DFT results

crystal & symmetry & system & method & remark & result \\
\hline
tetragonal Sr$_{3}$Ru$_{2}$O$_{7}$ & - & +3.6% shear strain between [110] and [001] & r2SCAN meta-GGA & - & mean nearest-neighbour distance 2.117 Å; min. O–1NN distance 1.969 Å; distance from O to its farthest first-shell neighbor 1.992 Å \\
Pt$_{2}$PdSe$_{6}$ & P-31m & +0.75% shear strain between [11-20] and [1-100] & r2SCAN+D3(BJ) & - & mean nearest-neighbour distance 2.511 Å; min. Pt–1NN distance 2.508 Å; distance from Pt to its farthest first-shell neighbor 2.513 Å \\
chalcopyrite CuInS$_{2}$ & I-42d & +3% uniaxial strain along [100], other dimensions held & DFT (PBEsol) & - & mean nearest-neighbour distance 2.358 Å; min. Cu–1NN distance 2.308 Å; distance from Cu to its farthest first-shell neighbor 2.310 Å \\
Hf$_{4}$TiPt$_{3}$ & Cmmm & on the lattice of Ta4TiPt3 & r2SCAN meta-GGA & - & mean nearest-neighbour distance 2.745 Å; mean distance d$_{avg}$ of the 12 nearest atoms from the Hf site 2.874 Å \\
K$_{2}$SnCl$_{4}$I$_{2}$ & I4/mmm & on the lattice of Rb2SnCl4I2 & r2SCAN meta-GGA & - & mean nearest-neighbour distance 2.845 Å; mean distance d$_{avg}$ of the 12 nearest atoms from the K site 3.816 Å \\
Pd$_{5}$Si & Amm2 & on the lattice of Cu5Si & r2SCAN meta-GGA & - & mean nearest-neighbour distance 2.454 Å; mean distance d$_{avg}$ of the 12 nearest atoms from the Pd site 2.556 Å \\
Ca$_{2}$ScTaO$_{6}$ & Fm-3m & on the lattice of Ca2ScBiO6 & HSE06 hybrid DFT & - & mean nearest-neighbour distance 2.174 Å; mean distance d$_{avg}$ of the 6 nearest atoms from the Ta site 1.984 Å \\
Bi$_{4}$Se$_{3}$Te$_{3}$ & R3m & +2.4% uniaxial strain along [11-20], other dimensions held & HSE06+D3 & - & mean nearest-neighbour distance 3.001 Å; min. Bi–1NN distance 2.861 Å; distance from Bi to its farthest first-shell neighbor 3.110 Å \\
3R-MoS$_{2}$ & R3m & +4.5% shear strain between [1-100] and [0001] & HSE06+D3 & - & mean nearest-neighbour distance 2.379 Å; min. Mo–1NN distance 2.378 Å; distance from Mo to its farthest first-shell neighbor 2.383 Å \\
InGeTe$_{3}$ & R-3 & -4.5% biaxial strain in the (0001) plane, other dimensions held & HSE06+D3 & - & mean nearest-neighbour distance 2.589 Å; min. Te–1NN distance 2.533 Å; distance from Te to its farthest first-shell neighbor 2.533 Å \\
hexagonal MoP & - & +2% biaxial strain in the (11-20) plane, other dimensions held & r2SCAN meta-GGA & - & mean nearest-neighbour distance 2.484 Å; min. P–1NN distance 2.484 Å; distance from P to its farthest first-shell neighbor 2.496 Å \\
Ag$_{2}$AlGaO$_{4}$ & C2/m & on the lattice of Ag2CrGaO4 & DFT (PBEsol) & - & mean nearest-neighbour distance 2.000 Å; mean distance d$_{avg}$ of the 6 nearest atoms from the Al site 1.955 Å \\
GaP & R-3m & +4.5% shear strain between [11-20] and [1-100] & DFT (PBEsol) & - & mean nearest-neighbour distance 2.277 Å; min. P–1NN distance 2.203 Å; distance from P to its farthest first-shell neighbor 2.388 Å \\
YPd$_{4}$Cu$_{2}$Si & R-3m & +1.5% biaxial strain in the (0001) plane, other dimensions held & r2SCAN meta-GGA & - & mean nearest-neighbour distance 2.544 Å; min. Si–1NN distance 2.318 Å; distance from Si to its farthest first-shell neighbor 2.661 Å \\
PtGe & P6$_{3}$/mmc & on the lattice of NiGe & r2SCAN meta-GGA & - & mean nearest-neighbour distance 2.413 Å; mean distance d$_{avg}$ of the 8 nearest atoms from the Pt site 2.421 Å \\
Pd$_{6}$CoAl$_{2}$ & Fmmm & +2% biaxial strain in the (001) plane, other dimensions held & DFT (PBEsol) & - & mean nearest-neighbour distance 2.565 Å; min. Al–1NN distance 2.532 Å; distance from Al to its farthest first-shell neighbor 3.012 Å \\
B$_{2}$AsSb & R3m & on the lattice of B2PSb & r2SCAN meta-GGA & - & mean nearest-neighbour distance 2.084 Å; mean distance d$_{avg}$ of the 4 nearest atoms from the As site 2.085 Å \\
C12H12Br2Cl2AuN2 & P-1 & ε = +2.4% along [100], all other strain components zero & r2SCAN+D3(BJ) & - & mean nearest-neighbour distance 1.312 Å; min. Cl–1NN distance 1.721 Å; distance from Cl to its farthest first-shell neighbor 1.721 Å \\
BaSr$_{2}$Ti$_{3}$O$_{9}$ & P4/mmm & +3% biaxial strain in the (100) plane, other dimensions held & DFT (PBEsol) & - & mean nearest-neighbour distance 2.149 Å; min. Ba–1NN distance 2.815 Å; distance from Ba to its farthest first-shell neighbor 2.903 Å \\
Nb$_{6}$FeSb$_{2}$ & P-62m & on the lattice of Zr6FeSb2 & r2SCAN meta-GGA & - & mean nearest-neighbour distance 2.801 Å; average Nb-site bond length (first coordination sphere) 3.145 Å \\
CoCu$_{2}$Al$_{3}$ & P-3m1 & on the lattice of PtCu2Al3 & r2SCAN meta-GGA & - & mean nearest-neighbour distance 2.518 Å; mean distance d$_{avg}$ of the 8 nearest atoms from the Co site 2.584 Å \\
Ag$_{8}$Ni & I4/mmm & on the lattice of Pt8Ni & DFT (PBEsol) & - & mean nearest-neighbour distance 2.697 Å; mean distance d$_{avg}$ of the 12 nearest atoms from the Ag site 2.747 Å \\
Hg$_{3}$PdGa$_{2}$Al$_{3}$ & P-62m & on the lattice of Mg3PdGa2Al3 & DFT (PBEsol) & - & mean nearest-neighbour distance 2.652 Å; mean distance d$_{avg}$ of the 11 nearest atoms from the Hg site 2.979 Å \\
Cr$_{2}$MoTe$_{6}$ & C2/m & on the lattice of V2MoTe6 & r2SCAN+rVV10 & doubtful & mean nearest-neighbour distance 2.669 Å; mean distance d$_{avg}$ of the 8 nearest atoms from the Cr site 2.863 Å \\
Na$_{2}$Nb$_{2}$SeS$_{5}$ & Cm & on the lattice of Ag2Nb2SeS5 & r2SCAN meta-GGA & - & mean nearest-neighbour distance 2.527 Å; mean distance d$_{avg}$ of the 2 nearest atoms from the Na site 2.557 Å \\
Hf$_{2}$SSe$_{3}$ & P3m1 & -3% biaxial strain in the (0001) plane, other dimensions held & r2SCAN+D3(BJ) & - & mean nearest-neighbour distance 2.594 Å; min. S–1NN distance 2.516 Å; distance from S to its farthest first-shell neighbor 2.516 Å \\
Co5Al3 & P3m1 & on the lattice of Cu5Al3 & DFT (PBEsol) & - & mean nearest-neighbour distance 2.481 Å; mean distance d$_{avg}$ of the 12 nearest atoms from the Co site 2.597 Å \\
CuVO$_{3}$ & Im-3 & +1.6% biaxial strain in the (111) plane, other dimensions held & r2SCAN meta-GGA & - & mean nearest-neighbour distance 1.956 Å; min. Cu–1NN distance 1.970 Å; distance from Cu to its farthest first-shell neighbor 2.598 Å \\
Hf$_{2}$Co$_{6}$B & Fm-3m & +1.5% biaxial strain in the (001) plane, other dimensions held & DFT (PBEsol) & - & mean nearest-neighbour distance 2.109 Å; min. B–1NN distance 1.948 Å; distance from B to its farthest first-shell neighbor 1.961 Å \\
SrRuO3 & Pnma & +3.38% shear strain between [010] and [100] & DFT (PBEsol) & - & mean nearest-neighbour distance 2.070 Å; min. Ru–1NN distance 1.969 Å; distance from Ru to its farthest first-shell neighbor 1.985 Å \\
MnCoNi$_{14}$ & Amm2 & -3.6% uniaxial strain along [010], other dimensions held & r2SCAN meta-GGA & - & mean nearest-neighbour distance 2.382 Å; min. Co–1NN distance 2.383 Å; distance from Co to its farthest first-shell neighbor 2.477 Å \\
Cd$_{2}$Zn$_{2}$S$_{3}$Se & P3m1 & on the lattice of Mg2Zn2S3Se & DFT (PBEsol) & - & mean nearest-neighbour distance 2.351 Å; mean distance d$_{avg}$ of the 4 nearest atoms from the Cd site 2.475 Å \\